DFT results

Formula & Symmetry & Method & Absorption cross section per unit volume of a small sphere in water from 400 to 700 nm [μm²/μm³] & Absorption cross section per unit volume of a small sphere in water from 700 to 1350 nm [μm²/μm³] \\
\hline
orthorhombic InMg & Pmma & r2SCAN & 5.8 & 1.3 \\
hexagonal Nb₂TiB₆ & P6/mmm & r2SCAN & 20 & 4.2 \\
monoclinic ordered Ba₀.₅Sr₂.₅Au₂ & C2/m & r2SCAN & 50 & 7.1 \\
tetragonal BiHf₇ & I4/mmm & r2SCAN & 14 & 4.9 \\
BaCaPt8B2 & P6/mmm & r2SCAN & 15 & 4.5 \\
tetragonal NbTi₂Si & P4/mmm & r2SCAN & 13 & 4.1 \\
tetragonal Sn₄PdIr₃Ca₂ & P-4m2 & r2SCAN & 27 & 4.9 \\
monoclinic Ga₅Au₂Mg₄ & P2/m & r2SCAN & 10 & 1.6 \\
Pt3Cu & Cmmm & r2SCAN & 14 & 2.4 \\
tetragonal Zn₄Ag₃Rh & P4/mmm & r2SCAN & 25 & 2.6 \\
tetragonal Ru₅TaZr₂B₂ & P4/mbm & r2SCAN & 6.6 & 2.2 \\
orthorhombic RuSc₃ & Pnma & r2SCAN & 14 & 5.5 \\